Computed values

1. Rh5Si3 (Pbam): r²SCAN density ρ 9.40 g/cm³, E<sub>compound</sub> − E<sub>competing</sub> phases 42 meV atom⁻¹, E<sub>coh</sub> 5.91 eV/atom, total DOS at the Fermi energy 0.51 per eV per atom [expt.: density 9.562 g/cm³ (X-ray)]
2. Zr<sub>4</sub>SiC<sub>2</sub> (Cmcm): r2SCAN+rVV10 density ρ 6.15 g/cm³, E<sub>compound</sub> − E<sub>competing</sub> phases 59 meV atom⁻¹, E<sub>coh</sub> 7.22 eV/atom, total DOS at the Fermi energy 0.44 per eV per atom